Calculated properties

## CaMgO₄ (space group P2₁/c, no. 14)
PBEsol results
lattice parameter along the a axis: 5.111 Å
length of lattice vector b: 5.013 Å
c: 5.168 Å

## zhangpeishanite (BaFCl)
PBE results
compression modulus: 41 GPa
lab value: bulk modulus 62 GPa

## indium nitride (InN) (space group F4̄3m, no. 216), point defect Nᵢ⁰, 32 atoms/cell
r2SCAN+D4 results
remark: doubtful: the moment doesn't fit the electron count, so bands are partly filled on this k-mesh
total magnetic moment per cell: 1.963 Bohr magnetons
max. atomic spin moment ms: 0.558 Bohr magnetons

## HfZrO4 (space group Pc)
PBEsol results
lattice parameter along the a axis: 5.047 Å
length of lattice vector b: 5.027 Å
c: 5.231 Å

## Ti₆C₅N (space group C2/m, no. 12)
r2SCAN results
remark: doubtful: it includes the strain energy of another functional's geometry
E_form: -1.2 eV atom⁻¹

## calcium fluoride (CaF₂) (space group Pmc2₁, no. 26), (010) surface, film 12.5 angstroms in thickness
PBE results
surface energy σ: 0.6 J/m2
lab value: CaF2 (fluorite, Fm-3m): surface energy 0.45 J/m² (controlled cleavage)

## chalcostibite copper antimony disulfide, (100) surface, film 15.0 angstroms in thickness
PBE results
conduction band minimum below the vacuum level: 4.8 eV
lab value: CuSbS2 (Pnma): electron affinity 3.43 eV (XPS)

## TiCo (space group Pm-3m), (110) surface, 8.3 Å film
PBEsol results
mean nearest-neighbour (NN) spacing: 2.448 Å
film thickness (nucleus to nucleus): 6.341 Å
min. internuclear distance: 2.343 Å

## WSSe (space group P3̄m1, no. 164)
LDA results
remark: doubtful: it includes the strain energy of another functional's geometry
E_form: -0.8 eV atom⁻¹

## BaSiN₂ (space group P2₁/c, no. 14)
PBE results
lattice parameter along the a axis: 6.449 Å
length of lattice vector b: 7.652 Å
c: 5.657 Å

## calcium nitride fluoride (Ca₂NF) (space group R3̄m, no. 166), (112̄0) surface, film 5.3 angstroms in thickness
PBE results
conduction band minimum below the vacuum level: 2.4 eV

## Al5GaP3As3 (space group P31m)
PBE results
estimated Vickers hardness (empirical correlation): 6.393 GPa
longitudinal wave speed cL in a polycrystal: 6.306 km/s
speed of sound (shear waves, polycrystal): 3.603 km/s
ΘD (elastic): 424.3 K